Simulation summary

* orthorhombic PbN2S2 [P212121]: r2SCAN+rVV10 energy of formation 0.21 eV per atom
* hexagonal Nb2AuC [P63/mmc]: r2SCAN energy of formation -0.47 eV per atom
* trigonal BaGaNpO6 [P312]: r2SCAN energy of formation -2.61 eV per atom
* monoclinic In2NpBr6 [P21/c]: r2SCAN+rVV10 energy of formation -1.26 eV per atom
* Hf3Mo2Au [P4/mmm]: r2SCAN energy of formation -0.24 eV per atom
* tetragonal CaRh2PdC [P4/mmm]: r2SCAN energy of formation -0.31 eV per atom
* cubic La8MgAl7O24 [Pm-3m]: r2SCAN energy of formation -3.52 eV per atom
* V3PdCu [I4mm]: r2SCAN energy of formation -0.13 eV per atom